Y3CoAl3Sn2 [#189] by HSE (remark: without LO-TO splitting) -> highest Γ-point phonon frequency 335 cm-1
CV2 [#164], -2.4% [11-20] uniaxial strain by MS-B86bl -> mean density of states in a window of roughly ±0.2 eV centred on EF 0.402 states/eV per atom, strain energy per atom 7.437 meV per atom, longitudinal stress in uniaxial tension (+) or compression (−) -9.974 GPa